Calculated properties

r2SCAN gives an O atom (bonded to 3 Ga; to 1 In and 2 Ga without the defect; 2.89 Å from the defect) at interstitial H (charge -1; as H on metal; nearest metals In at 1.8 Å, Zn at 2.0 Å, Ga at 2.9 Å, Ga at 3.0 Å and Ga at 3.2 Å) in InGaZnO4 in the amorphous phase (remark: not checked against measurements; a learned potential made the glass; usually not the lowest form at this charge; includes a lasting rearrangement of the glass; without the cell's charged background, about 0.2 eV higher per unit of positive charge; with the core hole its sign may differ) an initial-state O 1s binding-energy shift (relative to its element's mean in the defect-free film) of -0.29 eV and an initial-state O 1s binding-energy shift (relative to the same atom without the defect) of -0.13 eV.
r2SCAN+rVV10//rev-vdW-DF2 predicts that the elementary step CH3OH* → CH3O* + H* on EtCp-covered Ru(0001) (1.3 EtCp nm⁻²) (supercell area of 1.59 nm²) (remark: the same calculation in rev-vdW-DF2 missed its lab check on clean surfaces' barriers; any barrier to entering the layer is left out) has an energy of the transition state relative to the gas-phase reactant of -0.23 eV.
HSE06 ΔSCF on r2SCAN+rVV10 geometries gives a C atom (in C12H33HfN4; bonded to 3 H and C; C-C 1.51 Å) of reacted Hf(NEtMe)4 (turned into C12H33HfN4 (with H from the slab, on O)) on Si(100)-(2×1), with one OH and one H on each dimer, and every OH on the same side of the row (coverage 0.42 per nm²) (remark: not checked against measurements; other products may be lower) a core-level C 1s binding-energy shift (relative to C bonded to 3 H and C in gaseous Hf(NEtMe)4) of -0.35 eV.
HSE06-D3(BJ)//r2SCAN+rVV10 predicts that the reaction [C4H12NSi]* + Ru(chd)(CO)3 → [C4H12NSi]Ru(chd)(CO)2* + CO (Ru(chd)(CO)3 = tricarbonyl(1,3-cyclohexadiene)ruthenium) at a full inhibitor layer of bis(dimethylamino)dimethylsilane (bound by SiMe2(NMe2)2 + H* → SiC4H12N* + C2H7N; 2.1 per nm²) on a-SiO2 with an OH site density of 4.1 sites/nm² (surface cell area 1.45 nm²) (remark: not checked against measurements; an unconfirmed saddle; one patch of a glass that a learned potential made; the slab has a lower form) has a transition-state energy (relative to the separated reactants) of 1.29 eV and an activation barrier (from the adsorbed state) of 2.08 eV.
DD-r2SCAN gives the ruthenium interstitial (Ru_i) in monoclinic hafnium oxide (P2_1/c) (M_tot = 2 μ_B at q = +2, M_tot = 1 μ_B at q = +1) (remark: the spin is unsure; such values missed their lab check) an emission width at 0 K (electron capture at charge +2) of 0.52 eV.